Computed values

polar orthorhombic (Pca21) Hf0.25Zr0.75O2 with La on 6.25% of the cation sites and compensating vacancies on 1.56% of the O sites, stress-free, one quasi-random Zr23Hf7La2O63 cell, lowest unconstrained path found for polarization reversal in 32 formula units by r2SCAN (remark: not checked against measurements) → ferroelectric switching barrier 32.7 meV per formula unit
ferroelectric orthorhombic hafnium oxide, substitutional In on the Hf site (In_Hf), charge 0, spin 1/2, about C1 symmetry, nucleus: Hf with 7 O at 2.04 to 2.22 Å, 2.04 Å from the atom with the most spin by HSE06 (remark: a lower, rearranged state exists; the electron may be partly the host's own) → Voronoi spin population of the atom -0.019 electrons, l = 0 projected spin population in the atom's PAW sphere -0.001 electrons, N_p↑ − N_p↓ in the atom's PAW sphere -0.001 electrons, atomic d spin population ρ_d (PAW sphere) -0.019 electrons
GeCl4 + In(CH3)3 → GeCl3CH3 + In(CH3)2Cl (gas-phase ligand exchange) by ωB97X-D3(BJ) → activation entropy ΔS‡ at 298 K and 1 bar for the singlet pathway from isolated reactants -189.8 J/(mol K), ZPVE term in the enthalpy barrier for the singlet channel with respect to infinitely separated reactants 7.6 kJ/mol
gaseous Ni(CH3C(O)O)Cp by PBE0-D3(BJ)//ωB97X-D3(BJ) (remark: the singlet is spin-contaminated, so the true gap may be twice this) → ΔE_ST (singlet minus triplet) 26.0 kJ/mol
NF3 on Si(110) terminated by one H atom per surface Si atom, coverage 0.80 per nm², intact by rev-vdW-DF2//r2SCAN+rVV10 (remark: not checked against measurements; at best metastable, as a reacted form is lower in r2SCAN+rVV10) → E_ads (negative for stable adsorption) -0.13 eV
gallium zinc oxide (amorphous, 5 Ga per 1 Zn), Ga atom (neighbours O at 1.83, 1.85 and 1.90 Å; H at 1.56 Å; nearest metal Ga at 2.94 Å; 1.56 Å from the defect) at an O vacancy holding one H (charge +1; as H on metal; the missing O was bonded to 2 Ga and 1 Zn; nearest metals Ga at 1.7 Å, Zn at 2.0 Å, Ga at 2.5 Å, Ga at 2.8 Å and Ga at 3.2 Å) by LAK ΔSCF on r2SCAN geometries (remark: not checked against measurements; a learned potential made the glass; without the cell's charged background, about 0.2 eV higher per unit of positive charge) → core-electron binding energy shift ΔCEBE of Ga 2p from the Ga mean in the defect-free film -0.01 eV
theta-Al2O3 (space group C2/m), F on O's site next to Ga on Al's site, charge 0, spin 1/2, on the Al site with 4 O at a mean 1.77 Å and the O site with 3 Al at a mean 1.83 Å, about Cs symmetry, nucleus: O with 1 Ga at 1.89 Å and 3 Al at 1.89 to 1.92 Å, 1.89 Å from the atom with the most spin by HSE06 (remark: this charge is never the stable one) → ¹⁷O isotropic hyperfine coupling constant -130 MHz, uniaxial hyperfine constant b of the oxygen-17 nucleus (A∥ = a + 2b) -14.3 MHz, e²qQ/h for ¹⁷O -0.92 MHz, quadrupolar asymmetry parameter η_Q 0.32, Voronoi spin population of the atom 0.093 electrons, l = 0 projected spin population in the atom's PAW sphere 0.014 electrons
germanium telluride (GeTe) (space group R3m, No. 160), polar rhombohedral structure, in tension along [2-1-13], other stresses relaxed by RPBE (remark: the same calculation in r2SCAN missed its lab check; the functionals may not fail in the same way) → theoretical tensile strength, taken at the first true-stress peak 0.72 GPa
the gas-phase reaction Hf(CH3O)(MeCp)2(CH3) + cyclo[CH2SiH2CH2SiH2] → Hf(CH2SiH2CH2SiH2OCH3)(MeCp)2(CH3), second reactant: a molecular model of a carbosilane ring of two Si; surface modeled: a low-k organosilicate by ωB97X-D3(BJ) → distance in the product between the formerly bonded Hf and O atoms 4.98 Å, MBO(Hf···O) for the cleaved bond in the product 0.00, d(Hf–C) of the new bond in the product 2.26 Å, Mayer bond order between the newly bonded Hf and C atoms in the product 0.93, d(Si–O) of the new bond in the product 1.66 Å, Mayer bond order between the newly bonded Si and O atoms in the product 1.06
SiH3CH3 adsorbed at Ni/Si-terminated NiSi(111) with 0.6 nm⁻² of pre-adsorbed iPr-dad, 1.54 nm² cell, iPr-dad: 1,4-diisopropyl-1,4-diazabutadiene by rev-vdW-DF2 (remark: this method missed its lab check on clean surfaces; an adsorbed state may be short-lived) → adsorption energy (negative values indicate binding) -0.39 eV
WSi2, step along [1-11] on the (110) surface, C11b structure, unreconstructed, one layer high, from the vicinal (4 3 -1) surface with terraces 13.7 Å wide, second lowest-energy edge termination in PBEsol at midway chemical potentials, whose least coordinated atom is Si with 5 neighbours, with 1 more Si atom per period than the crystal and its terraces would have by RPBE on rescaled PBEsol geometries (remark: the same calculation in r2SCAN+rVV10 missed its lab check) → step energy per repeat unit at the midpoint of the pure-element chemical potential limits 425 meV, E_step per unit length (μ midway between the pure-element limits) 93.1 meV/Å, step formation energy per period in the W-rich limit (μ_W of pure W) 656 meV, step formation energy per period in the Si-rich limit (μ_Si of pure Si) 194 meV
GB diffusion of La in the Σ5 (210)[001] symmetric tilt GB of fcc Rh by RPBE (remark: the same calculation in r2SCAN missed its lab check; may depend on the cell's width) → activation energy difference relative to bulk diffusion, along the easiest direction 0.53 eV, difference between grain-boundary and bulk activation energies plus segregation energy (lowest-barrier direction) -2.58 eV
indium gallium oxide (amorphous, 1 In per 5 Ga), O atom (bonded to 3 Ga; 3.19 Å from the defect) at an O vacancy holding one H (charge +1; as H on metal; the missing O was bonded to 1 In and 2 Ga; nearest metals Ga at 1.6 Å, In at 2.3 Å, Ga at 2.7 Å, Ga at 2.9 Å and Ga at 3.2 Å) by r2SCAN (remark: not checked against measurements; a learned potential made the glass; includes a lasting rearrangement of the glass; without the cell's charged background, about 0.2 eV higher per unit of positive charge; with the core hole its sign may differ) → O 1s binding energy shift in the initial-state approximation, relative to the O mean in the pristine film 0.57 eV, O 1s binding energy shift in the initial-state approximation, relative to the same atom without the defect 0.59 eV
A-lanthanum oxide, substitutional In on the La site (In_La) by HSE06 (remark: a charge may not be stable; the carriers may be the host's own; a further charge may be stable) → most positive stable charge state 2 e
amorphous indium gallium zinc oxide with an atomic ratio of In:Ga:Zn = 3:2:1, In atom (bonded to 6 O at 2.10 to 2.26 Å), defect-free, quenched sample 7 by r2SCAN with semicore states (remark: such values missed their lab check, which had only other elements; a learned potential made the glass) → indium-115 quadrupolar coupling C_Q 184 MHz
amorphous indium gallium zinc oxide with an atomic ratio of In:Ga:Zn = 5:1:3, O atom (bonded to 2 In and 2 Zn; 2.99 Å from the defect) at an O vacancy holding one H (charge -1; as H on metal; the missing O was bonded to 4 In; nearest metals In at 1.8 Å, In at 1.9 Å, In at 2.1 Å, In at 2.8 Å and Ga at 3.7 Å) by LAK on r2SCAN geometries (remark: such values missed their lab check; a learned potential made the glass; it may ionize in a larger cell; metals trap two of the electrons, and in HSE06 such forms are almost never as stable as charge +1) → ¹⁷O quadrupolar coupling constant C_Q 2.28 MHz
indium phosphide (InP) (space group F-43m, No. 216), lithium interstitial at a coherent twin boundary (CTB) lying on (111), a rotation twin, charge +1, relative to its lowest site in the bulk on the polar fault's lower-energy side by PBEsol on rescaled r2SCAN geometries (VASP) (remark: not checked against measurements; uncertain by about 0.005 eV from the potential step across the fault) → relative defect energy ΔE at a site neighbouring 4 P, 3.0 Å from the fault mid-plane on the anion-face side 0.005 eV, relative energy of the site coordinated by 4 P, 3.9 Å from the fault centre towards the cation-terminated face -0.005 eV
GaAl7N8 (space group Cm), Se on N's site, an ordered alloy, on the 4b site with 3 Al + 1 Ga neighbours at a mean 1.90 Å by HSE06 (remark: a lower state may be missing; a further charge may be stable; this method missed its lab check) → most positive stable charge state 1 e
a-InGaZnO4, H atom (neighbours In at 1.73 Å (which has 3 O), In at 2.08 Å (5 O); nearest O at 2.40 and 2.80 Å) at an O vacancy with one H 3.5 Å away (charge -1; as H on metal; the missing O was bonded to 3 In and 1 Zn; the metals nearest to the vacant site are Zn at 1.5 Å, Zn at 1.7 Å, Zn at 1.8 Å, Zn at 2.4 Å and Zn at 3.2 Å) by r2SCAN (remark: such values missed their lab check, which had only other elements; a learned potential made the glass; metals trap two of the electrons, and in HSE06 such forms are almost never as stable as charge +1; includes a lasting rearrangement of the glass) → NQCC C_Q for ²H 0.075 MHz, η_Q 0.07
Ag substituted for one Si atom 2.7 Å below the Si-terminated hexagonal MoSi2(10-11) surface by r2SCAN+rVV10 on rescaled rev-vdW-DF2 geometries (remark: the same calculation in rev-vdW-DF2 missed its lab check on pure metals) → E_f(Ag_Si) with respect to solid Ag and Si 2.47 eV, segregation energy relative to the equivalent site 4.5 Å below the surface (negative if this site is favored) -0.24 eV
Ti_Se point defect in suspended monolayer InSe by HSE06 (remark: the same atoms are lower as another defect; such sites, shapes and spins missed their lab check) → Ti height above the top atomic layer in charge state -1 0.38 Å, q_Bader(Ti), charge state -1 1.09 e
wurtzite aluminum nitride (space group P63mc, No. 186), substitutional Y on the Al site complexed with substitutional Si on the Al site (Y_Al–Si_Al), charge 0, spin 1/2, about C1 symmetry, nucleus: N with 1 Si at 1.81 Å and 3 Al at 1.90 to 1.96 Å, 1.81 Å from the atom with the most spin by r2SCAN on HSE06 geometries → quadrupolar coupling constant C_Q for nitrogen-14 0.95 MHz, Voronoi spin population of the atom 0.082 electrons
Zn2SnO4 (P4122) with 6.25% of the O sites occupied by Cl (3.1×10²¹ cm⁻³), periodic array of neutral dopants, site beside 3 Zn and 1 Sn, at the undoped r2SCAN lattice, no spin-orbit coupling by LAK on r2SCAN geometries (remark: not checked against measurements) → number of conduction-band electrons per donor 1
gaseous PtI4, name: platinum tetraiodide by binary-encounter-Bethe (BEB) theory on Hartree-Fock orbitals with an ωB97M-V threshold (remark: not checked against measurements; its ionization threshold is unsure) → total electron-impact ionization cross section at 10 eV 0.298 Å²
Langmuir–Hinshelwood step cyclo[CCCH2CH2CCCH2CH](a) + O(a) → cyclo[CCCH2CH2CCCHCH](a) + OH(a) over Ir(100) by harmonic transition-state theory on RPBE//rev-vdW-DF2 → log10 k_fwd (s⁻¹ per site, unit coverages) at 200 °C 3.2, log10 k_fwd (s⁻¹ per site, unit coverages) at 300 °C 5.0, log10 k_fwd (s⁻¹ per site, unit coverages) at 400 °C 6.2, log10 k_b (s⁻¹ per site, unit coverages) at 300 °C 3.3
Ru(0001), with a quarter layer of O in hcp hollows (2×2), band of the rock of CH3 bonded to three Ru (the lower in wavenumber of 2 such; one mode per cell) at the reacting site after the step AlMe3 → AlMe2* + Me*, 1.0 nm² cell by r2SCAN+rVV10 (remark: such values missed their lab check in r2SCAN+rVV10; the product may have lower forms) → harmonic vibrational frequency 604 cm⁻¹, harmonic freq. (deuterated, H → D) 433 cm⁻¹
zirconium nitride (ZrN) (space group Fm-3m, No. 225), unsupported (100) film with a thickness of 2.98 nm, made, 13 atomic layers, 300 K, current along [011] by r2SCAN (remark: not checked against measurements) → width-normalized ballistic conductance 39.4 G₀/nm, ballistic conductance per unit cross-sectional area 1.03 ×10¹⁵ S/m², ratio of ballistic conductance per cross-sectional area to that of the bulk 0.909, conductivity relative to bulk at the same constant relaxation time 0.831
Si0.5Ge0.5(100)-(2×1) with the dangling bond of every dimer atom saturated by one Cl, surface Si atom (bonded to Cl, Si and 3 Ge; 2.9 Å below the adsorbate-free surface's top heavy atom) beside intact adsorbed pyridine, coverage 0.82 per nm² by r2SCAN on r2SCAN+rVV10 geometries (remark: one random arrangement of the alloy; a bond of the surface opens) → Bader charge on Si in the ground state 0.82 e, Si Bader charge (core-hole state, incl. hole charge) -0.38 e
4H-silicon carbide, Si on the C site complexed with Si on the C site (Si_C–Si_C), 4H polytype, charge +1, Cs symmetry, local vibrational mode: the 3rd highest of 3, in a phonon gap by r2SCAN (remark: its lab check passed, but had no case like this) → harmonic frequency 652 cm⁻¹, harmonic LVM frequency ω with ³⁰Si instead of ²⁸Si as the defect Si atom 648 cm⁻¹, harmonic vibrational wavenumber with ³⁰Si substituted for ²⁸Si at one nearby Si atom 646 cm⁻¹
amorphous HfO2 film on amorphous InGaZn4O7, Ga atom (bonded to 3 O at 1.76 to 1.80 Å; 1.8 Å from the defect's centre; 2.7 Å into the amorphous InGaZn4O7 from the interface) at an O vacancy (charge +2; 2.0 Å into the amorphous InGaZn4O7 from the interface) in a stack by HSE06 ΔSCF (remark: atoms' shifts narrowly missed their lab check; one small model of the interface; includes a wider rearrangement of the stack; atoms move off their sites) → Ga 2p core-level shift relative to the same atom in the defect-free structure 0.99 eV
wurtzite gallium nitride, N monovacancy complexed with substitutional Li on the Ga site (V_N–Li_Ga), charge 0, spin 1/2, about Cs symmetry, nucleus: Ga with 3 N at 1.90 to 1.91 Å, with the most spin, mean of 2 alike by HSE06 (remark: this charge is never the stable one) → ⁶⁹Ga quadrupole coupling constant 73.8 MHz, quadrupolar asymmetry parameter η_Q 0.04, Voronoi spin population of the atom 0.203 electrons, l = 0 projected spin population in the atom's PAW sphere 0.012 electrons, N_p↑ − N_p↓ in the atom's PAW sphere 0.054 electrons, atomic d spin population ρ_d (PAW sphere) 0.008 electrons
rutile (titanium dioxide), substitutional vanadium on the Ti site, charge 0, spin 1/2, about C2v symmetry, nucleus: O with 3 Ti at 1.91 to 2.02 Å, 4.62 Å from the atom with the most spin, mean of 4 alike by HSE06 (remark: its structure isn't quite that of the measured centre) → ¹⁷O isotropic hyperfine coupling constant -0.30 MHz, uniaxial hyperfine constant b of the oxygen-17 nucleus (A∥ = a + 2b) -0.20 MHz, e²qQ/h for ¹⁷O 1.66 MHz, quadrupolar asymmetry parameter η_Q 0.88, Voronoi spin population of the atom 0.000 electrons